formula  system  functional  remark  binding energy of the solute–V_Ti pair at neighbouring sites (positive = bound) [eV]
Zn substituting for Ti in amorphous TiN  avg. over sites  DFT (r2SCAN)  not checked against measurements; a learned potential made the glass; some hops differ from the host atom's; sites were chosen for an easy hop of the host's atom  0.09